Calculations on Ba2ZnO2Br2 (C2/m) with PBEsol yield a cell volume per atom of 24.1 Å³ per atom.